Relaxed structures from a DFT study of these cases:
- tricarbonyl(trimethylenemethane)ruthenium adsorbed on a full inhibitor layer of aniline (bound by aniline + OH* → C6H6N* + H2O; 3.3 per nm²) on hydroxylated hexagonal La2O3(0001), with 10.0 OH per nm²
- the reaction Ru(tmm)(CO)3 → RuC7H6O3* (in which the surface's O-H bond parts; Ru(tmm)(CO)3 = tricarbonyl(trimethylenemethane)ruthenium) at a full inhibitor layer of aniline (bound by aniline + OH* → C6H6N* + H2O; 3.3 per nm²) on hydroxylated hexagonal La2O3(0001), with 10.0 OH per nm²
- the reaction Ru(tmm)(CO)3 → Ru(tmm)(CO)2* + CO (Ru(tmm)(CO)3 = tricarbonyl(trimethylenemethane)ruthenium) at a full inhibitor layer of aniline (bound by aniline + OH* → C6H6N* + H2O; 3.3 per nm²) on hydroxylated hexagonal La2O3(0001), with 10.0 OH per nm²
- tricarbonyl(trimethylenemethane)ruthenium adsorbed on a full inhibitor layer of aniline (bound by aniline + OH* → C6H6N* + H2O; 3.3 per nm²), less one molecule per cell, on hydroxylated hexagonal La2O3(0001), with 10.0 OH per nm²
- the reaction Ru(tmm)(CO)3 → RuC7H6O3* (in which the surface's O-H bond parts; Ru(tmm)(CO)3 = tricarbonyl(trimethylenemethane)ruthenium) at a full inhibitor layer of aniline (bound by aniline + OH* → C6H6N* + H2O; 3.3 per nm²), less one molecule per cell, on hydroxylated hexagonal La2O3(0001), with 10.0 OH per nm²
- the reaction Ru(tmm)(CO)3 → Ru(tmm)(CO)2* + CO (Ru(tmm)(CO)3 = tricarbonyl(trimethylenemethane)ruthenium) at a full inhibitor layer of aniline (bound by aniline + OH* → C6H6N* + H2O; 3.3 per nm²), less one molecule per cell, on hydroxylated hexagonal La2O3(0001), with 10.0 OH per nm²

They can include metastable forms and reference structures, such as a clean host or a free molecule. Learned potentials proposed many of the starting structures, and made any amorphous part.

A slab (C31H38La36N4O59Ru), relaxed in r2SCAN+rVV10 with the first 45 atoms held:
169
Lattice="11.7859 0 0 -5.893 10.2069 0 0 0 32.5" pbc="T T F"
O 1.963 1.134 6
O 5.891 1.134 6
O 9.82 1.134 6
O -0.001 4.536 6
O 3.927 4.536 6
O 7.856 4.536 6
O -1.966 7.938 6
O 1.963 7.938 6
O 5.891 7.938 6
La -0.001 2.267 6.603
La 3.928 2.267 6.603
La 7.856 2.267 6.603
La -1.965 5.67 6.603
La 1.963 5.67 6.603
La 5.892 5.67 6.603
La -3.93 9.072 6.603
La -0.001 9.072 6.603
La 3.928 9.072 6.603
O 3.926 0 8.106
O 7.855 0 8.106
O 11.784 0 8.106
O 1.962 3.402 8.106
O 5.891 3.402 8.106
O 9.82 3.402 8.106
O -0.002 6.805 8.106
O 3.926 6.805 8.106
O 7.855 6.805 8.106
La 1.96 1.131 9.585
La 5.888 1.131 9.585
La 9.817 1.131 9.585
La -0.005 4.533 9.585
La 3.924 4.533 9.585
La 7.853 4.533 9.585
La -1.969 7.936 9.585
La 1.96 7.936 9.585
La 5.888 7.936 9.585
O -0.004 2.265 10.241
O 3.924 2.265 10.241
O 7.853 2.265 10.241
O -1.968 5.668 10.241
O 1.96 5.668 10.241
O 5.889 5.668 10.241
O -3.933 9.07 10.241
O -0.004 9.07 10.241
O 3.924 9.07 10.241
O 5.877 1.043 12.024
O 1.882 1.161 12.03
O 9.892 1.184 12.035
O 5.894 7.914 11.959
O 3.961 4.584 12.093
O 7.789 4.569 12.078
O -1.903 7.879 12.129
O 1.922 7.916 12.141
O 0.006 4.554 12.225
La 3.89 2.227 12.667
La 7.859 2.219 12.681
La 5.885 5.753 12.713
La -3.961 9.079 12.716
La -0.008 9.079 12.688
La 3.996 9.124 12.711
La 0.002 2.255 12.829
La -2.04 5.616 12.752
La 2.027 5.649 12.767
O 5.838 2.844 14.153
O 4.012 7.253 14.249
O 6.015 9.887 14.168
O 3.646 0.156 14.332
O 2.46 3.211 14.305
O 9.249 3.251 14.288
O -3.995 7.134 14.317
O 8.141 0.209 14.403
H 5.886 3.673 14.689
O -1.59 5.846 15.115
O 0.03 8.71 15.115
O 1.685 5.883 15.174
O 5.861 5.243 15.272
O -0.014 2.363 15.425
La 5.827 0.843 15.739
La 1.973 1.216 15.697
La 5.864 7.78 15.665
La 3.666 4.635 15.821
La 8.114 4.735 15.792
La 2.186 8.101 15.811
La 9.659 1.457 15.862
La -2.074 8.008 15.877
La 0.019 4.664 16.287
O 4.09 2.372 16.615
O 7.378 2.516 16.582
O -4.207 9.186 16.702
O 4.315 9.408 16.661
O -1.94 3.566 17.238
O 3.809 6.685 17.16
O -1.456 9.876 17.362
H 7.36 2.491 17.549
H 4.042 2.23 17.571
H 0.167 7.851 17.642
H 4.105 9.121 17.558
H 5.98 5.563 17.739
N -3.301 6.438 17.686
N -0.203 6.908 17.726
H -4.069 9.112 17.654
N 1.546 9.839 17.739
H 0.209 2.036 17.924
N 1.993 3.991 17.91
H 0.559 9.612 17.898
H -2.334 6.58 18.001
H 9.525 3.442 18.138
H 3.918 6.8 18.11
H -1.889 10.077 18.198
H 2.479 4.752 18.39
C 1.084 1.838 18.541
H 9.901 0.492 18.562
C 7.734 0.574 18.701
C 2.051 2.867 18.686
C 6.384 5.819 18.717
C 7.705 6.309 18.809
C 9.05 1.004 18.993
C 0.215 6.435 18.963
H -1.366 4.983 19.134
H -5.487 10.091 19.09
C 1.178 0.634 19.232
H 5.682 0.937 19.249
H 1.856 7.812 19.222
C 6.706 1.254 19.412
C 3.08 2.607 19.632
C -0.449 5.352 19.578
C 1.347 6.947 19.64
H 4.578 5.275 19.732
H 3.82 3.379 19.819
C 5.597 5.632 19.845
O 4.509 8.527 19.848
C 9.303 2.052 19.874
C 2.234 0.383 20.1
H 10.337 2.331 20.051
C -3.618 6.63 20.11
H -2.607 7.012 20.22
C 3.167 1.404 20.311
C 6.967 2.309 20.267
C 8.274 2.742 20.5
H -3.576 9.638 20.611
H 6.142 2.812 20.761
C 0.023 4.782 20.752
C 1.813 6.361 20.805
H 3.979 1.251 21.015
C 4.413 8.825 20.954
C 6.084 5.913 21.115
H 8.472 3.582 21.154
H -0.519 3.954 21.198
C 7.378 6.424 21.228
H 2.699 6.768 21.281
C 1.169 5.262 21.372
H -0.034 1.262 21.784
H 5.47 5.753 21.992
H 7.778 6.665 22.208
H 1.543 4.809 22.282
O 7.173 0 22.554
C 11.08 1.163 22.629
H -4.735 9.471 22.568
C 2.377 9.89 22.602
H 10.389 1.98 22.797
Ru 4.212 9.35 22.774
C -5.423 9.412 23.4
C 3.844 7.621 23.494
C 11.49 0.364 23.741
O 3.662 6.589 23.958
H 6.611 8.703 24.181
C 10.489 0.156 24.74
H 9.795 0.958 24.958
H 4.803 9.677 25.552

A slab (C31H38La36N4O59Ru), relaxed in r2SCAN+rVV10 with the first 45 atoms held:
169
Lattice="11.7859 0 0 -5.893 10.2069 0 0 0 32.5" pbc="T T F"
O 1.963 1.134 6
O 5.891 1.134 6
O 9.82 1.134 6
O -0.001 4.536 6
O 3.927 4.536 6
O 7.856 4.536 6
O -1.966 7.938 6
O 1.963 7.938 6
O 5.891 7.938 6
La -0.001 2.267 6.603
La 3.928 2.267 6.603
La 7.856 2.267 6.603
La -1.965 5.67 6.603
La 1.963 5.67 6.603
La 5.892 5.67 6.603
La -3.93 9.072 6.603
La -0.001 9.072 6.603
La 3.928 9.072 6.603
O 3.926 0 8.106
O 7.855 0 8.106
O 11.784 0 8.106
O 1.962 3.402 8.106
O 5.891 3.402 8.106
O 9.82 3.402 8.106
O -0.002 6.805 8.106
O 3.926 6.805 8.106
O 7.855 6.805 8.106
La 1.96 1.131 9.585
La 5.888 1.131 9.585
La 9.817 1.131 9.585
La -0.005 4.533 9.585
La 3.924 4.533 9.585
La 7.853 4.533 9.585
La -1.969 7.936 9.585
La 1.96 7.936 9.585
La 5.888 7.936 9.585
O -0.004 2.265 10.241
O 3.924 2.265 10.241
O 7.853 2.265 10.241
O -1.968 5.668 10.241
O 1.96 5.668 10.241
O 5.889 5.668 10.241
O -3.933 9.07 10.241
O -0.004 9.07 10.241
O 3.924 9.07 10.241
O 5.877 1.043 12.025
O 1.881 1.156 12.027
O 9.893 1.188 12.044
O 5.892 7.916 11.964
O 3.961 4.582 12.098
O 7.788 4.571 12.071
O -1.898 7.874 12.13
O 1.926 7.917 12.137
O 0.003 4.553 12.225
La 3.887 2.223 12.667
La 7.855 2.223 12.684
La 5.886 5.75 12.711
La -3.953 9.074 12.711
La -0.004 9.079 12.685
La 3.991 9.125 12.712
La 0.008 2.258 12.826
La -2.044 5.614 12.759
La 2.027 5.65 12.766
O 5.822 2.848 14.154
O 4.008 7.263 14.247
O 6.045 9.881 14.182
O 3.643 0.142 14.332
O 2.443 3.192 14.298
O 9.203 3.269 14.317
O -3.982 7.133 14.325
O 8.132 0.226 14.399
H 5.896 3.678 14.686
O -1.576 5.844 15.119
O 0.04 8.706 15.106
O 1.698 5.86 15.168
O 5.866 5.246 15.267
O -0.042 2.364 15.418
La 5.827 0.841 15.728
La 1.94 1.198 15.679
La 5.865 7.79 15.65
La 3.674 4.609 15.815
La 8.114 4.751 15.827
La 2.179 8.079 15.825
La 9.627 1.463 15.877
La -2.066 8.012 15.869
La 0.026 4.664 16.294
O 4.07 2.335 16.603
O 7.349 2.533 16.605
O 4.315 9.405 16.646
O -4.199 9.182 16.723
O 3.824 6.67 17.159
O -1.947 3.566 17.262
O -1.399 9.844 17.382
H 4.103 9.113 17.541
H 4.018 2.205 17.56
H 7.325 2.499 17.573
H 6.019 5.707 17.688
N -3.216 6.471 17.705
N -0.103 6.925 17.698
H 0.162 7.905 17.652
H -4.064 9.096 17.674
N 1.582 9.868 17.725
H 0.232 2.044 17.9
N 2.03 3.985 17.892
H 0.592 9.656 17.888
H -2.248 6.585 18.025
H 3.896 6.787 18.113
H 9.526 3.427 18.163
H -1.858 10.066 18.198
H 2.505 4.749 18.377
H 9.959 0.469 18.533
C 1.093 1.848 18.537
C 7.795 0.572 18.707
C 2.069 2.866 18.68
C 6.449 5.836 18.68
C 7.791 6.258 18.813
C 0.297 6.467 18.948
C 9.12 0.975 18.995
H -1.205 4.928 19.041
H -5.531 10.134 19.132
C 1.145 0.665 19.269
H 5.753 0.947 19.293
H 1.852 7.926 19.282
C 6.785 1.242 19.454
C -0.33 5.345 19.527
C 3.085 2.606 19.639
H 4.623 5.27 19.644
C 1.37 7.035 19.675
H 3.843 3.363 19.812
C 5.657 5.567 19.788
C 9.402 1.98 19.916
O 4.57 8.495 19.966
H 10.443 2.237 20.09
C -3.514 6.418 20.136
C 2.172 0.423 20.173
H -2.49 6.747 20.281
C 3.131 1.423 20.359
C 7.075 2.253 20.352
C 8.392 2.651 20.59
C 0.116 4.79 20.718
H -3.685 9.705 20.737
H 6.264 2.746 20.877
C 1.809 6.471 20.862
H 3.93 1.273 21.078
H -0.394 3.928 21.13
C 6.163 5.687 21.075
C 4.434 8.838 21.054
C 7.48 6.122 21.23
H 8.615 3.451 21.284
C 1.201 5.334 21.393
H 2.638 6.93 21.389
H 5.55 5.448 21.935
H 7.905 6.225 22.224
H 1.553 4.894 22.318
C 2.32 9.871 22.639
O 1.203 10.099 22.582
C 10.825 0.934 22.696
O -0.457 1.962 22.692
Ru 4.168 9.397 22.859
H 4.163 6.569 23.232
H 6.376 7.653 23.218
C 3.788 7.404 23.809
C 5.96 8.455 23.812
H 2.787 7.295 24.208
H -5.121 9.168 24.221
C 4.722 8.24 24.496
C 4.154 9.403 25.102
H 3.163 9.335 25.534
H 4.816 10.14 25.54

A slab (C31H38La36N4O59Ru), relaxed in r2SCAN+rVV10 with the first 45 atoms held:
169
Lattice="11.7859 0 0 -5.893 10.2069 0 0 0 32.5" pbc="T T F"
O 1.963 1.134 6
O 5.891 1.134 6
O 9.82 1.134 6
O -0.001 4.536 6
O 3.927 4.536 6
O 7.856 4.536 6
O -1.966 7.938 6
O 1.963 7.938 6
O 5.891 7.938 6
La -0.001 2.267 6.603
La 3.928 2.267 6.603
La 7.856 2.267 6.603
La -1.965 5.67 6.603
La 1.963 5.67 6.603
La 5.892 5.67 6.603
La -3.93 9.072 6.603
La -0.001 9.072 6.603
La 3.928 9.072 6.603
O 3.926 0 8.106
O 7.855 0 8.106
O 11.784 0 8.106
O 1.962 3.402 8.106
O 5.891 3.402 8.106
O 9.82 3.402 8.106
O -0.002 6.805 8.106
O 3.926 6.805 8.106
O 7.855 6.805 8.106
La 1.96 1.131 9.585
La 5.888 1.131 9.585
La 9.817 1.131 9.585
La -0.005 4.533 9.585
La 3.924 4.533 9.585
La 7.853 4.533 9.585
La -1.969 7.936 9.585
La 1.96 7.936 9.585
La 5.888 7.936 9.585
O -0.004 2.265 10.241
O 3.924 2.265 10.241
O 7.853 2.265 10.241
O -1.968 5.668 10.241
O 1.96 5.668 10.241
O 5.889 5.668 10.241
O -3.933 9.07 10.241
O -0.004 9.07 10.241
O 3.924 9.07 10.241
O 5.901 7.925 11.947
O 5.893 1.036 12.013
O 1.911 1.177 12.025
O 9.869 1.187 12.02
O 3.982 4.575 12.079
O 7.791 4.56 12.083
O -1.927 7.893 12.143
O 1.895 7.897 12.148
O -0.007 4.564 12.296
La 3.922 2.229 12.677
La 7.86 2.222 12.676
La 5.886 5.776 12.716
La -3.992 9.11 12.746
La -0.021 9.075 12.695
La 3.993 9.114 12.698
La 0.01 2.209 12.815
La -2.065 5.627 12.765
La 2.045 5.64 12.758
O 5.838 9.986 14.065
O 5.899 2.749 14.205
O 4.022 7.169 14.236
O 9.272 3.237 14.32
O 2.542 3.269 14.33
O -4.053 7.247 14.33
O 8.165 0.11 14.4
O 3.651 0.221 14.373
H 5.884 3.63 14.662
O -0.036 8.665 15.136
O 5.895 5.165 15.192
O -1.787 5.838 15.156
O 1.644 5.933 15.176
O 0.085 2.347 15.383
La 9.804 1.378 15.742
La 5.862 7.749 15.725
La 2.202 8.133 15.742
La 5.858 0.811 15.815
La 2.144 1.349 15.812
La 3.683 4.722 15.814
La 8.067 4.617 15.902
La -2.112 8.01 15.931
La -0.043 4.621 16.102
O 7.56 2.279 16.644
O -4.263 9.282 16.642
O 4.247 2.534 16.707
O 4.274 9.403 16.747
O 3.817 6.684 17.19
O -1.876 3.486 17.287
O -1.703 10.043 17.334
H 6.044 4.225 17.538
H 0.257 7.395 17.516
H 7.707 2.24 17.601
N 7.374 6.58 17.608
H -4.122 9.466 17.579
H 4.141 2.387 17.657
N -0.541 6.791 17.707
H 4.083 9.162 17.661
N 1.31 9.618 17.709
N 1.773 3.916 17.794
H 0.395 9.181 17.84
H 0.173 1.796 17.944
H -3.996 7.423 17.998
H 3.976 6.808 18.131
H 2.236 4.729 18.209
H -1.904 3.517 18.25
H -1.736 10.179 18.287
H 9.422 0.821 18.382
C 6.371 4.554 18.52
C 1.031 1.751 18.612
C 1.882 2.883 18.687
C 6.996 5.808 18.692
C 1.597 10.205 18.925
C -0.327 6.302 18.986
C 8.666 0.748 19.155
H -2.276 5.418 19.151
H 1.647 7.136 19.242
C 1.211 0.645 19.442
H 5.707 2.725 19.423
H -5.381 10.021 19.369
C 6.126 3.711 19.6
C -1.313 5.532 19.632
C 2.876 2.848 19.698
C 0.881 6.506 19.691
H 3.507 3.722 19.83
O 4.266 8.036 19.907
H -0.179 9.483 19.914
C 7.252 6.202 20.025
C 0.713 10.095 20.027
H -4.054 7.163 20.196
C 2.246 0.609 20.368
C 8.934 1.345 20.381
C 3.061 1.738 20.5
H 9.858 1.902 20.503
C 6.401 4.115 20.896
C -1.086 4.959 20.876
C 1.102 5.923 20.928
H -3.487 9.951 20.998
C 6.949 5.382 21.094
C 4.288 8.032 21.056
C 6.876 0.489 21.244
H 3.853 1.75 21.242
H -1.882 4.383 21.339
C 8.041 1.228 21.438
H 2.051 6.089 21.429
C 0.129 5.13 21.533
H 6.198 3.462 21.733
H 6.174 0.362 22.06
H 7.166 5.724 22.099
H 11.42 0.388 22.214
H -4.707 8.672 22.248
H 8.244 1.702 22.39
H 0.31 4.672 22.497
Ru 4.386 8.081 22.958
C 10.975 0.002 23.124
C 6.6 8.335 23.158
C 4.338 6.19 23.255
C 2.521 8.372 23.31
O 4.332 5.064 23.46
H 10.261 0.649 23.617
O 1.428 8.537 23.6
H 7.095 7.531 23.688
C 5.813 9.266 23.907
C 5.09 8.688 24.998
H 4.383 9.304 25.539
H 5.551 7.886 25.561

A slab (C24H32La36N4O56), relaxed in r2SCAN+rVV10 with the first 45 atoms held:
152
Lattice="11.7859 0 0 -5.893 10.2069 0 0 0 30" pbc="T T F"
O 1.963 1.134 6
O 5.891 1.134 6
O 9.82 1.134 6
O -0.001 4.536 6
O 3.927 4.536 6
O 7.856 4.536 6
O -1.966 7.938 6
O 1.963 7.938 6
O 5.891 7.938 6
La -0.001 2.267 6.603
La 3.928 2.267 6.603
La 7.856 2.267 6.603
La -1.965 5.67 6.603
La 1.963 5.67 6.603
La 5.892 5.67 6.603
La -3.93 9.072 6.603
La -0.001 9.072 6.603
La 3.928 9.072 6.603
O 3.926 0 8.106
O 7.855 0 8.106
O 11.784 0 8.106
O 1.962 3.402 8.106
O 5.891 3.402 8.106
O 9.82 3.402 8.106
O -0.002 6.805 8.106
O 3.926 6.805 8.106
O 7.855 6.805 8.106
La 1.96 1.131 9.585
La 5.888 1.131 9.585
La 9.817 1.131 9.585
La -0.005 4.533 9.585
La 3.924 4.533 9.585
La 7.853 4.533 9.585
La -1.969 7.936 9.585
La 1.96 7.936 9.585
La 5.888 7.936 9.585
O -0.004 2.265 10.241
O 3.924 2.265 10.241
O 7.853 2.265 10.241
O -1.968 5.668 10.241
O 1.96 5.668 10.241
O 5.889 5.668 10.241
O -3.933 9.07 10.241
O -0.004 9.07 10.241
O 3.924 9.07 10.241
O 5.9 7.922 11.948
O 5.892 1.037 12.012
O 1.912 1.177 12.025
O 9.869 1.186 12.022
O 3.982 4.575 12.079
O 7.791 4.56 12.08
O -1.926 7.893 12.144
O 1.898 7.896 12.151
O -0.006 4.565 12.302
La 3.922 2.228 12.678
La 7.857 2.222 12.673
La 5.888 5.773 12.715
La -3.992 9.109 12.746
La -0.02 9.076 12.693
La 3.994 9.114 12.698
La 0.011 2.208 12.81
La -2.067 5.628 12.765
La 2.046 5.639 12.76
O 5.843 9.98 14.063
O 5.9 2.75 14.204
O 4.021 7.17 14.247
O 9.262 3.24 14.321
O 2.55 3.273 14.337
O -4.054 7.242 14.328
O 8.16 0.112 14.395
O 3.653 0.225 14.375
H 5.885 3.629 14.663
O -0.031 8.663 15.133
O 5.893 5.165 15.199
O -1.786 5.835 15.155
O 1.649 5.932 15.185
O 0.085 2.348 15.368
La 9.797 1.383 15.731
La 5.868 7.746 15.722
La 2.2 8.134 15.74
La 5.86 0.811 15.812
La 2.142 1.349 15.814
La 3.684 4.719 15.822
La 8.067 4.617 15.906
La -2.105 8.008 15.933
La -0.041 4.618 16.098
O 7.561 2.279 16.646
O -4.245 9.267 16.64
O 4.253 2.53 16.708
O 4.273 9.406 16.723
O 3.82 6.693 17.218
O -1.875 3.484 17.281
O -1.691 10.04 17.336
H 0.253 7.401 17.512
H 7.712 2.233 17.602
H 6.07 4.181 17.572
N 7.363 6.565 17.619
H 4.058 9.167 17.632
H -4.126 9.461 17.579
H 4.142 2.367 17.655
N -0.542 6.79 17.698
N 1.317 9.632 17.704
N 1.763 3.87 17.794
H 0.401 9.199 17.843
H 0.106 1.803 17.902
H -4.011 7.412 18.002
H -1.886 3.519 18.244
H 2.238 4.667 18.228
H 3.988 6.697 18.165
H -1.726 10.167 18.29
H 9.439 0.833 18.36
C 0.954 1.718 18.577
C 6.386 4.532 18.551
C 1.846 2.817 18.669
C 6.987 5.8 18.71
C 1.635 10.183 18.93
C -0.338 6.306 18.981
H -2.284 5.411 19.127
C 8.713 0.716 19.155
H 1.623 7.16 19.256
H -5.548 10.011 19.321
C 1.08 0.602 19.401
H 5.771 2.695 19.475
C 6.164 3.693 19.641
C -1.327 5.533 19.619
C 2.842 2.725 19.674
C 0.857 6.527 19.701
H 3.509 3.569 19.818
H -0.117 9.437 19.941
C 7.226 6.216 20.039
C 0.784 10.035 20.052
H -4.103 7.189 20.2
C 2.102 0.515 20.338
C 9.022 1.26 20.396
C 2.972 1.601 20.471
H 9.952 1.809 20.512
C 6.437 4.115 20.933
C -1.113 4.974 20.871
C 1.061 5.971 20.954
H -3.701 9.855 20.98
C 6.944 5.402 21.119
H 3.759 1.575 21.219
C 6.995 0.365 21.288
H -1.909 4.392 21.326
C 8.169 1.092 21.477
C 0.086 5.172 21.548
H 1.991 6.169 21.476
H 6.266 3.457 21.773
H 6.322 0.196 22.122
H 7.153 5.762 22.12
H 8.415 1.509 22.446
H 0.251 4.733 22.524

A slab (C31H38La36N4O59Ru), relaxed in r2SCAN+rVV10 with the first 45 atoms held:
169
Lattice="11.7859 0 0 -5.893 10.2069 0 0 0 32.5" pbc="T T F"
O 1.963 1.134 6
O 5.891 1.134 6
O 9.82 1.134 6
O -0.001 4.536 6
O 3.927 4.536 6
O 7.856 4.536 6
O -1.966 7.938 6
O 1.963 7.938 6
O 5.891 7.938 6
La -0.001 2.267 6.603
La 3.928 2.267 6.603
La 7.856 2.267 6.603
La -1.965 5.67 6.603
La 1.963 5.67 6.603
La 5.892 5.67 6.603
La -3.93 9.072 6.603
La -0.001 9.072 6.603
La 3.928 9.072 6.603
O 3.926 0 8.106
O 7.855 0 8.106
O 11.784 0 8.106
O 1.962 3.402 8.106
O 5.891 3.402 8.106
O 9.82 3.402 8.106
O -0.002 6.805 8.106
O 3.926 6.805 8.106
O 7.855 6.805 8.106
La 1.96 1.131 9.585
La 5.888 1.131 9.585
La 9.817 1.131 9.585
La -0.005 4.533 9.585
La 3.924 4.533 9.585
La 7.853 4.533 9.585
La -1.969 7.936 9.585
La 1.96 7.936 9.585
La 5.888 7.936 9.585
O -0.004 2.265 10.241
O 3.924 2.265 10.241
O 7.853 2.265 10.241
O -1.968 5.668 10.241
O 1.96 5.668 10.241
O 5.889 5.668 10.241
O -3.933 9.07 10.241
O -0.004 9.07 10.241
O 3.924 9.07 10.241
O 5.89 7.933 11.921
O 5.872 1.054 12.005
O 1.934 1.188 12.021
O 9.86 1.177 11.994
O 7.771 4.549 12.125
O 3.989 4.55 12.08
O -1.91 7.873 12.157
O 1.915 7.924 12.206
O 0.002 4.561 12.299
La 3.923 2.244 12.694
La 7.857 2.198 12.696
La -2.062 5.606 12.738
La -3.995 9.089 12.691
La -0.026 9.098 12.706
La 4.032 9.13 12.7
La -0.019 2.198 12.789
La 2.063 5.627 12.766
La 5.869 5.8 12.758
O -5.779 10.046 14.021
O 4.117 7.248 14.206
O 3.602 0.084 14.339
O 5.915 2.673 14.321
O 9.369 3.225 14.251
O 7.665 7.135 14.276
O 8.159 0.22 14.438
O 2.465 3.255 14.359
H 5.792 3.569 14.732
O 1.644 5.926 15.111
O -0.038 8.715 15.137
O -1.716 5.893 15.166
O 5.756 5.132 15.253
O -0.001 2.293 15.392
La 1.973 1.179 15.616
La 2.23 8.135 15.618
La 8.03 4.602 15.75
La -2.196 8.059 15.735
La 9.7 1.439 15.886
La -0.036 4.519 15.935
La 5.846 7.652 15.85
La 5.844 0.769 15.994
La 3.601 4.631 16.02
O 3.934 2.32 16.723
O -4.267 9.253 16.735
O 4.315 9.445 16.669
O 7.465 2.334 16.825
O 3.687 6.788 17.08
O -1.941 3.618 17.18
N 7.688 6.295 17.491
H 3.867 1.944 17.613
H 4.124 9.282 17.605
O -1.641 9.979 17.571
H 0.544 8.768 17.676
H -4.043 9.316 17.674
N 1.35 9.402 17.65
H 0.65 2.104 17.753
H 7.688 2.409 17.762
N 1.642 4.562 17.861
H -3.457 6.965 17.916
H 6.251 4.06 17.989
H 3.802 6.885 18.036
H -1.982 4.058 18.079
H 1.942 5.477 18.2
O -1.669 7.873 18.16
C 6.603 6.174 18.345
C 5.897 4.957 18.49
C -1.761 9.102 18.556
H 9.048 0.873 18.769
C 0.735 2.501 18.762
C 1.221 3.812 18.941
C 1.944 9.284 18.893
H 6.687 8.208 19.042
C 6.139 7.273 19.091
H 3.901 2.012 19.263
H -1.847 6.062 19.35
C 8.776 0.011 19.377
C 4.835 4.848 19.374
H 0.864 7.505 19.431
H 6.049 1.015 19.488
H 4.356 3.89 19.528
N -1.874 5.063 19.543
H -0.058 0.72 19.638
C 0.288 1.732 19.823
C 1.598 8.231 19.771
H -0.952 4.779 19.868
C 5.078 7.156 19.975
C 4.417 5.946 20.122
C 3.616 1.659 20.245
C 1.193 4.314 20.26
H 9.398 2.652 20.406
H 1.518 5.335 20.433
C 5.784 0.686 20.488
C 8.93 4.732 20.512
Ru -1.975 9.681 20.541
H 2.707 2.078 20.648
H 4.789 8.011 20.57
C 3.355 10.153 20.684
H 3.617 5.843 20.842
H -3.524 6.74 20.838
C 8.761 3.396 20.868
H 9.925 0.71 21.042
C -3.759 9.31 21.021
H 6.592 0.294 21.088
C 4.682 1.32 21.135
C 0.295 2.239 21.118
C 8.125 5.7 21.104
C 2.069 8.177 21.069
C -1.263 8.082 21.219
C 0.738 3.544 21.321
C 2.942 9.15 21.549
O -4.821 9.178 21.463
O -0.823 7.13 21.705
H 1.725 7.386 21.725
C 7.815 3.036 21.817
H -0.028 1.631 21.953
C 7.166 5.335 22.039
H 7.705 1.995 22.092
H 0.728 3.97 22.317
C 4.291 0.775 22.388
C 7.007 4.003 22.405
H 6.549 6.104 22.489
H 3.304 9.119 22.569
H 3.382 1.134 22.857
H 5.049 0.369 23.046
H 6.261 3.718 23.137
